Task: estimate the PET-OMat-S (machine-learned potential) result for Zr2Si4CGe5 (space group P3m1, #156).
Answer: elastic constant C11 73.49 GPa, elastic constant C12 54.75 GPa, elastic constant C13 63.73 GPa, elastic constant C33 172.4 GPa and elastic constant C44 -4.94 GPa

Task: estimate the SevenNet-0 (machine-learned potential) result for Tl4AsF (space group R-3m, #166).
Answer: elastic constant C11 26.88 GPa, elastic constant C12 19.51 GPa, elastic constant C13 12.88 GPa, elastic constant C33 24.44 GPa and elastic constant C44 0.95 GPa

Q: What does revPBE give for Nb (space group Fm-3m, #225) (remark: doubtful: the cell is unstable against strain in DFT)?
A: The elastic constant C11 is -14.60 GPa, the elastic constant C12 is 246.5 GPa and the elastic constant C44 is -45.57 GPa.

Task: estimate the PET-OMat-S (machine-learned potential) result for Ni2MnTl (space group Fm-3m).
Answer: elastic constant C11 113.1 GPa, elastic constant C12 122.9 GPa and elastic constant C44 60.58 GPa

Task: estimate the DFT (PBE) result for body-centered cubic Ni (remark: doubtful: the cell is unstable against strain in DFT).
Answer: elastic constant C11 143.5 GPa, elastic constant C12 219.9 GPa and elastic constant C44 156.7 GPa

Task: estimate the DFT (PBE) result for rock-salt TiC (space group Fm-3m) (remark: doubtful).
Answer: elastic constant C11 518.7 GPa
As measured, TiC (Fm-3m) has a C11 of 500 GPa (cubic, single crystal, 298 K).

Q: What does MEAM (force field) give for Co2Cu (space group I4/mcm, #140)?
A: The elastic constant C11 is 143.9 GPa, the elastic constant C12 is 197.7 GPa, the elastic constant C13 is 125.6 GPa, the elastic constant C33 is 267.2 GPa and the elastic constant C44 is 38.23 GPa.

Q: What does DFT (PBE) give for Zr2HfS6 (space group P-3m1, #164) (remark: doubtful: the cell is unstable against strain in DFT)?
A: The elastic constant C11 is 129.6 GPa, the elastic constant C12 is 78.90 GPa, the elastic constant C13 is 107.1 GPa, the elastic constant C33 is 100.5 GPa and the elastic constant C44 is 52.97 GPa.

Task: estimate the DFT-LDA result for Mg4Bi2Se (space group P4/mmm, #123) (remark: doubtful: the cell is unstable against strain in DFT).
Answer: elastic constant C11 91.21 GPa, elastic constant C12 15.61 GPa, elastic constant C13 15.64 GPa, elastic constant C33 98.99 GPa and elastic constant C44 16.57 GPa

Q: What does PET-MAD-S 1.6 (machine-learned potential) give for La2Ag4SnGa (space group R-3m, #166)?
A: The elastic constant C11 is 63.55 GPa, the elastic constant C12 is 73.20 GPa, the elastic constant C13 is 58.37 GPa, the elastic constant C33 is 91.89 GPa and the elastic constant C44 is -0.41 GPa.

Task: estimate the PET-OMat-S (machine-learned potential) result for AsAlN2 (space group P3m1, #156).
Answer: elastic constant C11 262.4 GPa, elastic constant C12 136.5 GPa, elastic constant C13 23.83 GPa, elastic constant C33 73.76 GPa and elastic constant C44 -7.84 GPa

Q: What does PET-MAD-S 1.6 (machine-learned potential) give for ZrHg3 (space group Pm-3m)?
A: The elastic constant C11 is 76.17 GPa, the elastic constant C12 is 76.89 GPa and the elastic constant C44 is 28.27 GPa.